Simulation summary

## Sn4Cd3HgS8 (P-3m1)
DFT-r2SCAN results
remark: doubtful: the cell and its end members may not have kept one structure
formation energy referenced to the P-3m1 phases of SnHgS$_2$ and SnCdS$_2$: 185.2 meV/atom